Calculated properties

ZrTiS4 (P2/m) by r2SCAN+D4 → mean atomic volume 21.3 Å3/atom
S2TeTl6 (P31m) by r2SCAN+rVV10 → total magnetic moment per atom 0.00 Bohr magnetons per atom
mercury(I) tungstate (Hg2WO4) (I222) by r2SCAN+D4 → density 8.43 g/cm3, ΔE vs. competing phases 99 meV/atom
ScCd3 (P63/mmc) by r2SCAN, from the Fermi surface → ⟨ω_p⟩ 4.49 eV
O5Po2Tl2 (I-4m2) by r2SCAN+rVV10 → total magnetic moment per atom 0.00 Bohr magnetons per atom
CsAgMoS4 (I-4) by r2SCAN+rVV10 → E_form -0.79 eV per atom
Ag4As2Sr (R-3m), compare: mixture by RPBE against the same mixture → energy above the competing-phase mixture (RPBE) 21 meV/atom
Hg3S2Ta (R3m) by optB86b-vdW → E_form -0.55 eV per atom
Lu2S4Y (C2/m) by PBEsol → density 6.04 g/cm3, DOS(E_F) 0.24 per eV per atom
HgPbP14 (Pnma), temperature: 300 by Boltzmann equation in PET-MAD, on a structure that the potential relaxed and DFT didn't → MLIP-BTE ⟨κ_lat⟩ at 300 K 2.59 W m-1 K-1, highest principal lattice thermal conductivity at 300 K from the Peierls–Boltzmann equation with a machine-learned force field 6.40 W m-1 K-1, lattice thermal conductivity along the least conductive direction at 300 K (BTE, machine-learned potential) 0.65 W m-1 K-1, max/min LTC anisotropy at 300 K (MLIP-BTE) 9.83, mean lattice contribution to the thermal conductivity at 300 K with all elements monoisotopic (Boltzmann equation, machine-learnt potential) 2.59 W m-1 K-1, average phonon broadening relative to mode frequency at 300 K from the BTE with a machine-learning force field 1.8 %
AsPt3Sr (P4mm) by r2SCAN → mean atomic volume 19.4 Å3/atom
Br2CrO (C2/m) by r2SCAN+rVV10 → density 4.69 g/cm3, ΔE vs. competing phases 150 meV/atom, cohesive energy 3.64 eV per atom